Computed values

[r²SCAN+rVV10] Nb2GaC MAX phase: work of adhesion to Zn(0001) (r2SCAN+rVV10) = 3.54 J/m^2